DFT results

trigonal Hg2Zn4S3Se3 in P3m1 | PBEsol+D3(BJ) | average electron effective mass 0.07 m_e